Calculated properties

Hf2Ti3Mo3N8 (Pm), +0.5% uniaxial strain along [001]
functional: GGA-PBE
N(E) within ~0.4 eV of E_F: 0.369 states/eV per atom
strain energy: 0.253 meV per atom
uniaxial stress (+ tensile, − compressive): 1.477 GPa

orthorhombic NaYIr5Ag5 (Cmm2), at 12 GPa
functional: GGA-PBEsol
N(E) within ~0.4 eV of E_F: 0.607 states/eV per atom